Simulation summary

Task: estimate the r2SCAN+rVV10 result for potassium gallium vanadium oxide (K3GaV2O8) (P-3m1).
Answer: average volume per atom 14.1 Å³ per atom